{"formula": "one F atom on free-standing graphene with one O_4V_2 centre (a divacancy whose 4 rim atoms are O)", "case": "saddle-point configuration for penetration", "xc": "r2SCAN+rVV10", "largest harmonic wavenumber from the guest-only partial Hessian (sheet frozen) [cm^-1]": 406, "harmonic vib. freq. of the guest (2nd highest, frozen host) [cm^-1]": 365, "3rd highest harmonic frequency of the guest with the sheet frozen, imaginary given as negative [cm^-1]": -237}